Calculated properties

r2SCAN+rVV10 run on Ba3BiSb (P21/c) finished: electron mass (normal to the ab plane) = 0.22 m_e, electron mass (along a) = 0.25 m_e, electron mass (along b) = 0.37 m_e
r2SCAN run on Y6Ru2Ag (Immm) finished: width of hyperbolic range = 0.00 eV, mean interband ε2 from 800 to 2500 nm = 40
r2SCAN run on strontium zinc germanide (Sr2Zn3Ge) (Fmmm) finished: absorption of a small sphere in water (400 to 700 nm) = 30 μm²/μm³, absorption of a small sphere in water (700 to 1350 nm) = 5.6 μm²/μm³
r2SCAN run on calcium nickel iridium antimonide (Ca2Ni4IrSb3) (P-4m2) finished: nearest neighbours (Ni–Ir) = 2.49 Å, nearest neighbours (Ni–Sb) = 2.49 Å, nearest neighbours (Ca–Ni) = 3.23 Å